Calculated properties

Calculations on a neutral missing lead atom (v$_{\mathrm{Pb}}$) (site 3 of 3) in Pb$_{5}$S$_{6}$Sn in C2/m, no. 12 (pure-element reservoirs, 36-atom supercell) with PBEsol (remark: doubtful) yield a formation enthalpy of 1.6 eV.
With PBEsol, we obtain for neutral arsenic on the selenium site (As$_{\mathrm{Se}}$) (site 1 of 2) in AsSc$_{5}$Se$_{4}$ in Immm, no. 71 (pure-element reservoirs, 30-atom supercell) a formation enthalpy of 0.3 eV.
Calculations on a neutral interstitial hydrogen atom (H$_{\mathrm{i}}$) in Co$_{8}$Ni in I4/mmm, no. 139 (supercell size: 27 atoms, chemical potential limit: Ni-rich) with PBEsol yield a formation enthalpy of -0.1 eV.
With r²SCAN+D3(BJ), we obtain for a neutral interstitial oxygen atom (O$_{\mathrm{i}}$) in SSc$_{2}$ in P4/nmm, no. 129 (supercell size: 24 atoms, chemical potential limit: S-rich) a formation enthalpy of -5.9 eV.
Calculations on a neutral As vacancy in Zr3Ni4Sb2As2 in Fmm2 (33-atom cell, from the pure elements) with MACE-MPA-0 (machine-learned potential) yield a formation enthalpy of 4.2 eV.
Calculations on a neutral missing silver atom (v$_{\mathrm{Ag}}$) (site 4 of 7) in Ag$_{14}$GaSn in Amm2, no. 38 (pure-element reservoirs, 32-atom supercell) with LDA (remark: doubtful: it includes the strain energy of another functional's geometry) yield a formation enthalpy of 1.2 eV.
Calculations on a neutral missing tantalum atom (v$_{\mathrm{Ta}}$) in Mo$_{2}$Ta in I4/mmm, no. 139 (supercell size: 27 atoms, chemical potential limit: Ta-rich) with TPSS (remark: doubtful: it includes the strain energy of another functional's geometry) yield a formation enthalpy of 5.2 eV.
Calculations on neutral arsenic on the magnesium site (As$_{\mathrm{Mg}}$) in AsB$_{2}$Ir$_{5}$Mg$_{2}$ in P4/mbm, no. 127 (pure-element reservoirs, 40-atom supercell) with SevenNet-0 (machine-learned potential) yield a formation enthalpy of 2.4 eV.
With r²SCAN+D3(BJ)-ATM, we obtain for a neutral Rh vacancy (site 2 of 3) in La2YRh4Sb3 in P-4m2 (30-atom cell, from the pure elements) a formation enthalpy of 1.0 eV.
Calculations on a neutral missing germanium atom (v$_{\mathrm{Ge}}$) in GeMgYb in Pnma, no. 62 (pure-element reservoirs, 24-atom supercell) with PBEsol yield a formation enthalpy of 2.7 eV.
Calculations on a neutral interstitial carbon atom (C$_{\mathrm{i}}$) in GeS$_{3}$Se$_{3}$Y$_{8}$ in R$\bar{3}$m, no. 166 (pure-element reservoirs, 30-atom supercell) with HSE06 (remark: doubtful: it includes the strain energy of another functional's geometry) yield a formation enthalpy of -1.0 eV.
Calculations on neutral nickel on the aluminum site (Ni$_{\mathrm{Al}}$) (next to 10 Al and 2 Ni) in Al$_{3}$Ni in Pmmm, no. 47 (supercell size: 32 atoms, chemical potential limit: Ni-rich) with MACE-MPA-0 (machine-learned potential) (remark: doubtful: it relaxed to a cell whose proportions differ from the given one's by over 8%) yield a formation enthalpy of -1.6 eV.
With PET-OMat-S (machine-learned potential), we obtain for neutral zirconium on the titanium site (Zr$_{\mathrm{Ti}}$) in a sheet of ordered Zr$_{0.25}$Ti$_{0.75}$Se$_{2}$ (pure-element reservoirs, 36-atom supercell) a formation enthalpy of -0.6 eV.
Calculations on a neutral interstitial carbon atom (C$_{\mathrm{i}}$) in PSi$_{2}$Te$_{3}$Y$_{6}$ in C2/m, no. 12 (pure-element reservoirs, 36-atom supercell) with r²SCAN+SOC (remark: doubtful: it includes the strain energy of another functional's geometry) yield a formation enthalpy of 2.1 eV.
With HSE06, we obtain for a neutral Au vacancy in Rb4Au2O in C2/m (35-atom cell, from the pure elements) (remark: doubtful: it includes the strain energy of another functional's geometry) a formation enthalpy of 0.5 eV.
Calculations on a neutral missing strontium atom (v$_{\mathrm{Sr}}$) (site 1 of 5) in ordered Sr$_{1.25}$Ca$_{0.75}$Si in Pm, no. 6 (pure-element reservoirs, 24-atom supercell) with r2SCAN yield a formation enthalpy of 3.0 eV.